Computed values

ReO3-type WO₃, -3% uniaxial strain along [110], other dimensions held by vdW-DF-C09 (remark: doubtful) => electron effective mass 0.22 m_e [lab value: unstrained WO3 (P21/c): electron mass 0.9 m_e (298 K, approximate value)]
rhombohedral Li₂TaNbO₆ in R3, +0.75% biaxial strain in the (10-10) plane by GGA-PBEsol (remark: doubtful) => electron effective mass 2.24 m_e